At the DFT (r2SCAN) level, the (1 0 0) facet of Co2TiIn (Fm-3m, no. 225) shows a surface energy of 2.39 J/m2.
According to DFT (r2SCAN), the (1 1 1) facet of RuB4 (P42/nmc, no. 137) has a surface energy of 2.28 J/m2.
At the DFT (r2SCAN) level, the (0 0 1) facet of MnPdPt (I4/mmm, no. 139) shows a surface energy of 1.68 J/m2.
At the DFT (r2SCAN) level, the (0 1 0) facet of Li5VP3 (Imm2, no. 44) shows a surface energy of 0.49 J/m2.
According to DFT (r2SCAN), the (1 1 0) facet of V2TcCo3Si2 (Pn-3m, no. 224) has a surface energy of 2.44 J/m2.
According to r2SCAN+rVV10, the (10-10) facet of Cu3P (P63cm, no. 185) has a surface energy of 1.15 J/m2.
At the r2SCAN+rVV10 level, the (1 1 1) facet of Ca2SnS4 (Cmcm, no. 63) (remark: perhaps lowered by a distortion) shows a surface energy of 0.46 J/m2.
According to DFT (r2SCAN), the (0001) facet of Ca2NF (R-3m, no. 166) (remark: may be polar) has a surface energy of 1.24 J/m2.
According to r2SCAN+rVV10, the (1 1 -1) facet of Cs10Rb2TiPb5Sn3S4 (P21/m, no. 11) (remark: perhaps lowered by a distortion) has a surface energy of 0.23 J/m2.
At the DFT (r2SCAN) level, the (1 1 0) facet of Li6Nb4Mn5H30 (I-4, no. 82) (no spin) shows a surface energy of 1.05 J/m2.
At the r2SCAN+rVV10 level, the (0 1 0) facet of P2O5 (Pmn21, no. 31) shows a surface energy of 0.13 J/m2.
At the r2SCAN+rVV10 level, the (0001) facet of RbLa2C6O6N6Cl (P63/m, no. 176) (another cut) shows a surface energy of 0.36 J/m2.
According to DFT (r2SCAN), the (311) surface of MoFe3Al6Si2 (C222) (remark: may be polar) has a surface energy of 1.80 J/m2.
At the DFT (r2SCAN) level, the (0 1 0) facet of Ba2LaF7 (Immm, no. 71) shows a surface energy of 0.51 J/m2.
According to DFT (r2SCAN), the (0 1 0) facet of Zr2TiN2 (C2/m, no. 12) has a surface energy of 1.69 J/m2.
At the DFT (r2SCAN) level, the (11-20) facet of Mn3Ir4Ga (P-6m2, no. 187) shows a surface energy of 2.12 J/m2.
At the DFT (r2SCAN) level, the (1 0 1) facet of Li2Mn2GaTe5 (P1, no. 1) shows a surface energy of 0.35 J/m2.
At the r2SCAN+U level, the (2-1-13) facet of Mn3PdF8 (R-3, no. 148) shows a surface energy of 0.71 J/m2.
According to DFT (r2SCAN), the (11-21) surface of TaNb3Be4B4 (P-6m2) has a surface energy of 3.65 J/m2.
At the r2SCAN+rVV10 level, the (1 1 1) facet of KTlBr4 (Pnma, no. 62) shows a surface energy of 0.17 J/m2.
According to DFT (r2SCAN), the (1 1 1) facet of K2Mg2Al2(OH)F11 (P212121, no. 19) (remark: perhaps lowered by a distortion) has a surface energy of 0.61 J/m2.
At the r2SCAN+rVV10 level, the (4 0 -1) facet of Ag3BiCl7 (Cm, no. 8) (remark: may be polar) shows a surface energy of 0.22 J/m2.
According to r2SCAN+rVV10, the (1 1 1) facet of CoZn2Sn (P42/mnm, no. 136) (no spin) has a surface energy of 1.32 J/m2.
According to DFT (PBEsol), the (0 1 0) facet of La2Fe3CoGe4 (C222, no. 21) (no spin) has a surface energy of 1.41 J/m2.